Simulation summary

At the r2SCAN+rVV10 level, monolayer GeSe in the SnS structure (armchair-direction strain of +2%, laterally clamped, geometry optimization from a polar state) (remark: not checked against measurements) shows a shortest Ge–Se bond length for 5-coordinate Ge of 2.53 Å and a longest Ge–Se contact around Ge in 5-fold coordination of 3.53 Å.